{"formula": "orthorhombic barium indium gallium sulfide (Ba₂InGaS₅)", "sg": "Cmc2₁", "xc": "r2SCAN+rVV10", "energy separation between the two highest valence bands [eV]": 0.03}
{"formula": "monoclinic SrCrO₄", "xc": "DFT (r2SCAN)", "energy separation between the two highest valence bands [eV]": 0.00}
{"formula": "Tl2PtI4Br2", "sg": "C2/m", "xc": "r2SCAN+rVV10", "energy separation between the two highest valence bands [eV]": 0.23}
{"formula": "cubic lithium titanium cobalt germanide (LiTiCoGe)", "sg": "F4̄3m", "xc": "DFT (r2SCAN)", "energy separation between the two highest valence bands [eV]": 0.00}
{"formula": "C4H16CaCl2N8O4", "sg": "P21/c", "xc": "r2SCAN+rVV10", "energy separation between the two highest valence bands [eV]": 0.00}
{"formula": "triclinic calcium silver fluoride (CaAgF₅)", "sg": "P1̄", "xc": "DFT (r2SCAN)", "energy separation between the two highest valence bands [eV]": 0.13}
{"formula": "LiAcTh2N4", "sg": "Cmcm", "xc": "DFT (r2SCAN)", "energy separation between the two highest valence bands [eV]": 0.07}
{"formula": "X1-Tm₂SiO₅", "xc": "DFT (r2SCAN)", "energy separation between the two highest valence bands [eV]": 0.00}
{"formula": "monoclinic barium magnesium arsenide (Ba₂MgAs₂)", "sg": "P2₁/c", "xc": "r2SCAN+rVV10", "energy separation between the two highest valence bands [eV]": 0.00}
{"formula": "monoclinic lithium uranium niobium oxide (LiUNbO₆)", "sg": "P2₁/c", "xc": "DFT (r2SCAN)", "energy separation between the two highest valence bands [eV]": 0.00}
{"formula": "tetragonal Zn₄TeSe₂S", "sg": "I4̄2m", "xc": "DFT (r2SCAN)", "energy separation between the two highest valence bands [eV]": 0.01}
{"formula": "rhombohedral rubidium barium bismuth oxide (RbBa₃BiO₆)", "sg": "R3̄c", "xc": "DFT (r2SCAN)", "energy separation between the two highest valence bands [eV]": 0.00}